Computed values

## CH3C(CH2)CH3 adsorbed on Mo(321)
optB88-vdW//rev-vdW-DF2 results
remark: the same calculation in rev-vdW-DF2 missed its lab check on binding energies
free energy of adsorption with harmonic vibrational contributions at 200 °C and 10 Pa: -0.43 eV
free energy of adsorption with harmonic vibrational contributions at 300 °C and 10 Pa: -0.18 eV
free energy of adsorption with harmonic vibrational contributions at 400 °C and 10 Pa: 0.08 eV

## Si2H6 adsorbed on Si-terminated NiSi2(111)
r²SCAN+rVV10//rev-vdW-DF2 results
remark: the same calculation in rev-vdW-DF2 missed its lab check on binding energies
free energy of adsorption with harmonic vibrational contributions at 200 °C and 10 Pa: 0.74 eV
free energy of adsorption with harmonic vibrational contributions at 300 °C and 10 Pa: 0.96 eV
free energy of adsorption with harmonic vibrational contributions at 400 °C and 10 Pa: 1.17 eV

## SiCl₄/IrSi(011), Si-terminated, axes b < a < c
r²SCAN+rVV10//rev-vdW-DF2 results
remark: the same calculation in rev-vdW-DF2 missed its lab check on binding energies
free energy of adsorption with harmonic vibrational contributions at 200 °C and 10 Pa: 0.65 eV
free energy of adsorption with harmonic vibrational contributions at 300 °C and 10 Pa: 0.88 eV
free energy of adsorption with harmonic vibrational contributions at 400 °C and 10 Pa: 1.11 eV

## SiF₂ adsorbed on the Ru (0001) facet
r²SCAN+rVV10//rev-vdW-DF2 results
remark: the same calculation in rev-vdW-DF2 missed its lab check on binding energies
free energy of adsorption with harmonic vibrational contributions at 200 °C and 10 Pa: -2.03 eV
free energy of adsorption with harmonic vibrational contributions at 300 °C and 10 Pa: -1.78 eV
free energy of adsorption with harmonic vibrational contributions at 400 °C and 10 Pa: -1.53 eV

## SiCl₃I adsorbed on the Si-terminated NbSi₂(101̄2) surface
optB88-vdW//rev-vdW-DF2 results
remark: the same calculation in rev-vdW-DF2 missed its lab check on binding energies
free energy of adsorption with harmonic vibrational contributions at 200 °C and 10 Pa: 0.65 eV
free energy of adsorption with harmonic vibrational contributions at 300 °C and 10 Pa: 0.90 eV
free energy of adsorption with harmonic vibrational contributions at 400 °C and 10 Pa: 1.14 eV

## CH₃CH(CH₃)OH on Si-terminated C54-TiSi₂(111)
rev-vdW-DF2 results
remark: this method missed its lab check on binding energies
free energy of adsorption with harmonic vibrational contributions at 200 °C and 10 Pa: 0.64 eV
free energy of adsorption with harmonic vibrational contributions at 300 °C and 10 Pa: 0.88 eV
free energy of adsorption with harmonic vibrational contributions at 400 °C and 10 Pa: 1.12 eV

## BH2N(C(CH3)(NCH(CH3)2))(CH(CH3)2) adsorbed on Cu(111)
optB88-vdW//rev-vdW-DF2 results
remark: the same calculation in rev-vdW-DF2 missed its lab check on binding energies
free energy of adsorption with harmonic vibrational contributions at 200 °C and 10 Pa: 0.41 eV
free energy of adsorption with harmonic vibrational contributions at 300 °C and 10 Pa: 0.73 eV
free energy of adsorption with harmonic vibrational contributions at 400 °C and 10 Pa: 1.05 eV

## Ir(EtCp)(cod) adsorbed on Ir(111), cod: 1,5-cyclooctadiene
r²SCAN+rVV10//rev-vdW-DF2 results
remark: the same calculation in rev-vdW-DF2 missed its lab check on binding energies
free energy of adsorption with harmonic vibrational contributions at 200 °C and 10 Pa: -0.24 eV
free energy of adsorption with harmonic vibrational contributions at 300 °C and 10 Pa: 0.05 eV
free energy of adsorption with harmonic vibrational contributions at 400 °C and 10 Pa: 0.33 eV

## O₂ adsorbed on the W (110) facet
RPBE//rev-vdW-DF2 results
remark: the same calculation in rev-vdW-DF2 missed its lab check on binding energies; some starts fell apart, so it may be short-lived
free energy of adsorption with harmonic vibrational contributions at 200 °C and 10 Pa: -0.02 eV
free energy of adsorption with harmonic vibrational contributions at 300 °C and 10 Pa: 0.21 eV
free energy of adsorption with harmonic vibrational contributions at 400 °C and 10 Pa: 0.43 eV

## Al(C2H5)2(MeCp) adsorbed on Al/Sc-terminated Al3Sc(111)
optB88-vdW//rev-vdW-DF2 results
remark: the same calculation in rev-vdW-DF2 missed its lab check on binding energies
free energy of adsorption with harmonic vibrational contributions at 200 °C and 10 Pa: -0.31 eV
free energy of adsorption with harmonic vibrational contributions at 300 °C and 10 Pa: -0.01 eV
free energy of adsorption with harmonic vibrational contributions at 400 °C and 10 Pa: 0.29 eV

## CH₃C(CH₃)O adsorbed on the Ni (111) facet
r²SCAN+rVV10//rev-vdW-DF2 results
remark: the same calculation in rev-vdW-DF2 missed its lab check on binding energies
free energy of adsorption with harmonic vibrational contributions at 200 °C and 10 Pa: 0.28 eV
free energy of adsorption with harmonic vibrational contributions at 300 °C and 10 Pa: 0.57 eV
free energy of adsorption with harmonic vibrational contributions at 400 °C and 10 Pa: 0.85 eV

## PH3 adsorbed on Co/Si-terminated CoSi2(110)
r²SCAN+rVV10//rev-vdW-DF2 results
remark: the same calculation in rev-vdW-DF2 missed its lab check on binding energies
free energy of adsorption with harmonic vibrational contributions at 200 °C and 10 Pa: -0.34 eV
free energy of adsorption with harmonic vibrational contributions at 300 °C and 10 Pa: -0.11 eV
free energy of adsorption with harmonic vibrational contributions at 400 °C and 10 Pa: 0.12 eV

## SiCl₃F on Si-terminated MnP-type RhSi(011), axes b < a < c
rev-vdW-DF2 results
remark: this method missed its lab check on binding energies
free energy of adsorption with harmonic vibrational contributions at 200 °C and 10 Pa: 0.79 eV
free energy of adsorption with harmonic vibrational contributions at 300 °C and 10 Pa: 1.02 eV
free energy of adsorption with harmonic vibrational contributions at 400 °C and 10 Pa: 1.26 eV

## (CH₃)₃CNH₂ on N-terminated ε-TaN(101̄1)
RPBE//rev-vdW-DF2 results
remark: the same calculation in rev-vdW-DF2 missed its lab check on binding energies
free energy of adsorption with harmonic vibrational contributions at 200 °C and 10 Pa: 0.29 eV
free energy of adsorption with harmonic vibrational contributions at 300 °C and 10 Pa: 0.55 eV
free energy of adsorption with harmonic vibrational contributions at 400 °C and 10 Pa: 0.81 eV

## SiClF₃(ads) on hex. MoSi₂(101̄1) (Si-term.)
rev-vdW-DF2 results
remark: this method missed its lab check on binding energies
free energy of adsorption with harmonic vibrational contributions at 200 °C and 10 Pa: 0.88 eV
free energy of adsorption with harmonic vibrational contributions at 300 °C and 10 Pa: 1.11 eV
free energy of adsorption with harmonic vibrational contributions at 400 °C and 10 Pa: 1.33 eV

## adsorbed HN(CH₃)₂ on the silicon-terminated (210) surface of TiSi (indexed with b < c < a)
optB88-vdW//rev-vdW-DF2 results
remark: the same calculation in rev-vdW-DF2 missed its lab check on binding energies
free energy of adsorption with harmonic vibrational contributions at 200 °C and 10 Pa: -0.16 eV
free energy of adsorption with harmonic vibrational contributions at 300 °C and 10 Pa: 0.09 eV
free energy of adsorption with harmonic vibrational contributions at 400 °C and 10 Pa: 0.35 eV

## cyclo[CH2CH2CH2CH2CH2CH2CHCH] adsorbed on Pt(111)
rev-vdW-DF2 results
remark: this method missed its lab check on binding energies
free energy of adsorption with harmonic vibrational contributions at 200 °C and 10 Pa: -0.39 eV
free energy of adsorption with harmonic vibrational contributions at 300 °C and 10 Pa: -0.11 eV
free energy of adsorption with harmonic vibrational contributions at 400 °C and 10 Pa: 0.18 eV

## Al(C₂H₅)Br₂ adsorbed on the Al-terminated Al₃Ta(110) surface
rev-vdW-DF2 results
remark: this method missed its lab check on binding energies
free energy of adsorption with harmonic vibrational contributions at 200 °C and 10 Pa: -0.77 eV
free energy of adsorption with harmonic vibrational contributions at 300 °C and 10 Pa: -0.49 eV
free energy of adsorption with harmonic vibrational contributions at 400 °C and 10 Pa: -0.22 eV

## CH3CCH adsorbed on N/Ti-terminated TiN(100)
r²SCAN+rVV10//rev-vdW-DF2 results
remark: the same calculation in rev-vdW-DF2 missed its lab check on binding energies
free energy of adsorption with harmonic vibrational contributions at 200 °C and 10 Pa: 0.53 eV
free energy of adsorption with harmonic vibrational contributions at 300 °C and 10 Pa: 0.79 eV
free energy of adsorption with harmonic vibrational contributions at 400 °C and 10 Pa: 1.05 eV

## EtCpH adsorbed on Ni-terminated δ-Ni2Si(100) (axes b < a < c), EtCpH: 1-ethylcyclopentadiene
optB88-vdW//rev-vdW-DF2 results
remark: the same calculation in rev-vdW-DF2 missed its lab check on binding energies
free energy of adsorption with harmonic vibrational contributions at 200 °C and 10 Pa: -0.74 eV
free energy of adsorption with harmonic vibrational contributions at 300 °C and 10 Pa: -0.45 eV
free energy of adsorption with harmonic vibrational contributions at 400 °C and 10 Pa: -0.16 eV

## CF₂O adsorbed on the Co (0001) facet
optB88-vdW//rev-vdW-DF2 results
remark: the same calculation in rev-vdW-DF2 missed its lab check on binding energies
free energy of adsorption with harmonic vibrational contributions at 200 °C and 10 Pa: 0.68 eV
free energy of adsorption with harmonic vibrational contributions at 300 °C and 10 Pa: 0.94 eV
free energy of adsorption with harmonic vibrational contributions at 400 °C and 10 Pa: 1.19 eV

## Al(acac)(CH3)2 adsorbed on Al-terminated θ-CuAl2(001), acac: acetylacetonate
optB88-vdW//rev-vdW-DF2 results
remark: the same calculation in rev-vdW-DF2 missed its lab check on binding energies
free energy of adsorption with harmonic vibrational contributions at 200 °C and 10 Pa: -0.55 eV
free energy of adsorption with harmonic vibrational contributions at 300 °C and 10 Pa: -0.21 eV
free energy of adsorption with harmonic vibrational contributions at 400 °C and 10 Pa: 0.12 eV

## Al(EtCp)I2 adsorbed on Al/Co-terminated CoAl(110)
optB88-vdW//rev-vdW-DF2 results
remark: the same calculation in rev-vdW-DF2 missed its lab check on binding energies; a bond is so stretched that an adsorbate may be little more than its pieces; some starts fell apart, so it may be short-lived
free energy of adsorption with harmonic vibrational contributions at 200 °C and 10 Pa: -2.34 eV
free energy of adsorption with harmonic vibrational contributions at 300 °C and 10 Pa: -2.02 eV
free energy of adsorption with harmonic vibrational contributions at 400 °C and 10 Pa: -1.70 eV

## single-atom Cl adsorbate on the Rh(211) facet
r²SCAN+rVV10//rev-vdW-DF2 results
remark: the same calculation in rev-vdW-DF2 missed its lab check on binding energies; the slab's lower magnetic state isn't used
free energy of adsorption with harmonic vibrational contributions at 200 °C and 10 Pa: -3.06 eV
free energy of adsorption with harmonic vibrational contributions at 300 °C and 10 Pa: -2.85 eV
free energy of adsorption with harmonic vibrational contributions at 400 °C and 10 Pa: -2.65 eV

## Al(CH₃)Cl₂ adsorbed on the Al-terminated RuAl(100) surface
r²SCAN+rVV10//rev-vdW-DF2 results
remark: the same calculation in rev-vdW-DF2 missed its lab check on binding energies
free energy of adsorption with harmonic vibrational contributions at 200 °C and 10 Pa: -0.94 eV
free energy of adsorption with harmonic vibrational contributions at 300 °C and 10 Pa: -0.66 eV
free energy of adsorption with harmonic vibrational contributions at 400 °C and 10 Pa: -0.39 eV

## N₂ adsorbate on the silicon-terminated (112) face of tetragonal-phase WSi₂
rev-vdW-DF2 results
remark: this method missed its lab check on binding energies
free energy of adsorption with harmonic vibrational contributions at 200 °C and 10 Pa: 0.74 eV
free energy of adsorption with harmonic vibrational contributions at 300 °C and 10 Pa: 0.91 eV
free energy of adsorption with harmonic vibrational contributions at 400 °C and 10 Pa: 1.08 eV

## Al(CH₃CH(CH₂)CH₃)2(Me-amd) adsorbate on the (Al,Ir)-terminated IrAl(110) slab, Me-amd: N,N'-dimethylacetamidinate
r²SCAN+rVV10//rev-vdW-DF2 results
remark: the same calculation in rev-vdW-DF2 missed its lab check on binding energies
free energy of adsorption with harmonic vibrational contributions at 200 °C and 10 Pa: -0.95 eV
free energy of adsorption with harmonic vibrational contributions at 300 °C and 10 Pa: -0.59 eV
free energy of adsorption with harmonic vibrational contributions at 400 °C and 10 Pa: -0.23 eV

## SiF₂/CoSi(100) with mixed Co/Si termination
r²SCAN+rVV10//rev-vdW-DF2 results
remark: the same calculation in rev-vdW-DF2 missed its lab check on binding energies; the slab's lower magnetic state isn't used
free energy of adsorption with harmonic vibrational contributions at 200 °C and 10 Pa: -1.30 eV
free energy of adsorption with harmonic vibrational contributions at 300 °C and 10 Pa: -1.06 eV
free energy of adsorption with harmonic vibrational contributions at 400 °C and 10 Pa: -0.82 eV

## SiH3OCH3 adsorbed on Si-terminated TaSi2(10-12)
r²SCAN+rVV10//rev-vdW-DF2 results
remark: the same calculation in rev-vdW-DF2 missed its lab check on binding energies
free energy of adsorption with harmonic vibrational contributions at 200 °C and 10 Pa: 0.00 eV
free energy of adsorption with harmonic vibrational contributions at 300 °C and 10 Pa: 0.27 eV
free energy of adsorption with harmonic vibrational contributions at 400 °C and 10 Pa: 0.53 eV

## SiF₂I₂ adsorption on Ru/Si-terminated CsCl-type RuSi(110)
r²SCAN+rVV10//rev-vdW-DF2 results
remark: the same calculation in rev-vdW-DF2 missed its lab check on binding energies; an adsorbed state has a lower form, perhaps behind a barrier
free energy of adsorption with harmonic vibrational contributions at 200 °C and 10 Pa: 0.35 eV
free energy of adsorption with harmonic vibrational contributions at 300 °C and 10 Pa: 0.61 eV
free energy of adsorption with harmonic vibrational contributions at 400 °C and 10 Pa: 0.87 eV